First-principles data

LiCaAcN2 (P3m1, trigonal)
functional: r2SCAN+rVV10
max. k_t²: 24.3 %
e33,max: 2.75 C m⁻²
hydrostatic piezoelectric charge coefficient: 1.2 pC/N
lowest principal piezoelectric d coefficient (E ∥ polar axis): -14.1 pC/N
maximum thickness-shear electromechanical coupling coefficient k²: 90.9 %

LaMgNSe (P3m1, trigonal)
functional: r²SCAN
max. k_t²: 1.0 %
d33,max: 4.4 pC/N
e33,max: 0.32 C m⁻²
max. clamped-film piezoelectric constant e31,f: 0.43 C m⁻²
largest g33 over all crystal orientations: 49.9 mV m/N
max. harvester FoM e31,f²/ε: 1.4 GPa

Zn2NBr (Pna2_1, orthorhombic)
functional: r2SCAN+rVV10
max. k_t²: 0.8 %
d33,max: 5.9 pC/N
e33,max: 0.31 C m⁻²
max. clamped-film piezoelectric constant e31,f: 0.54 C m⁻²
largest g33 over all crystal orientations: 40.7 mV m/N
max. harvester FoM e31,f²/ε: 1.6 GPa

SrCO3 (Ama2, orthorhombic)
functional: r²SCAN
max. k_t²: 12.4 %
d33,max: 15.1 pC/N
e33,max: 0.96 C m⁻²
largest g33 over all crystal orientations: 154.7 mV m/N
hydrostatic piezoelectric charge coefficient: 14.1 pC/N
highest piezoelectric charge constant in shear: 18.6 pC/N

Ca13Mg8Te7O42 (R3, rhombohedral)
functional: r²SCAN
max. k_t²: 5.3 %
d33,max: 13.7 pC/N
e33,max: 2.62 C m⁻²
max. clamped-film piezoelectric constant e31,f: 1.09 C m⁻²
largest g33 over all crystal orientations: 23.6 mV m/N
max. harvester FoM e31,f²/ε: 3.5 GPa

B2O3-I
functional: r²SCAN
max. k_t²: 0.5 %
d33,max: 1.5 pC/N
e33,max: 0.20 C m⁻²
max. clamped-film piezoelectric constant e31,f: 0.27 C m⁻²
largest g33 over all crystal orientations: 33.0 mV m/N
max. harvester FoM e31,f²/ε: 1.7 GPa

Na5PS4Br2 (Amm2, orthorhombic)
functional: r2SCAN+rVV10
max. k_t²: 18.7 %
e33,max: 0.65 C m⁻²
max. clamped-film piezoelectric constant e31,f: 1.47 C m⁻²
max. harvester FoM e31,f²/ε: 16.0 GPa
hydrostatic piezoelectric charge coefficient: 8.0 pC/N
lowest principal piezoelectric d coefficient (E ∥ polar axis): -18.2 pC/N

CsAsF4 (P21)
functional: r²SCAN
max. k_t²: 5.3 %
e33,max: 0.24 C m⁻²
max. clamped-film piezoelectric constant e31,f: 0.21 C m⁻²
max. harvester FoM e31,f²/ε: 0.9 GPa
hydrostatic piezoelectric charge coefficient: 5.4 pC/N
lowest principal piezoelectric d coefficient (E ∥ polar axis): -11.8 pC/N

LaBiNb2O8 (P2, monoclinic)
functional: r²SCAN
max. k_t²: 2.3 %
d33,max: 13.8 pC/N
e33,max: 1.29 C m⁻²
max. clamped-film piezoelectric constant e31,f: 2.00 C m⁻²
largest g33 over all crystal orientations: 38.7 mV m/N
max. harvester FoM e31,f²/ε: 11.6 GPa

Li2MgCl4 (Pc, monoclinic)
functional: r²SCAN
max. k_t²: 11.5 %
d33,max: 20.2 pC/N
e33,max: 0.34 C m⁻²
max. clamped-film piezoelectric constant e31,f: 0.25 C m⁻²
largest g33 over all crystal orientations: 423.0 mV m/N
max. harvester FoM e31,f²/ε: 1.4 GPa

Dy3AgGeS7 (P6_3, hexagonal)
functional: r²SCAN
max. k_t²: 19.4 %
d33,max: 48.6 pC/N
e33,max: 1.67 C m⁻²
max. clamped-film piezoelectric constant e31,f: 1.48 C m⁻²
largest g33 over all crystal orientations: 206.7 mV m/N
max. harvester FoM e31,f²/ε: 12.0 GPa

Ra3Ga3NbSi2O14 (P321, trigonal)
functional: r²SCAN
max. k_t²: 1.7 %
d33,max: 6.6 pC/N
e33,max: 0.52 C m⁻²
max. clamped-film piezoelectric constant e31,f: 0.77 C m⁻²
largest g33 over all crystal orientations: 58.5 mV m/N
max. harvester FoM e31,f²/ε: 5.5 GPa